DFT results

We ran RPBE//rev-vdW-DF2 on Cl atom adsorbed on Rh(211) at a P precoverage of 3.7 nm⁻² (1.07 nm² cell) (remark: the same calculation in rev-vdW-DF2 missed its lab check on clean surfaces) and found that its adsorption energy E_ads (negative = bound) is -3.05 eV and its shift in adsorption energy vs. the clean surface (positive if weaker) is 0.35 eV.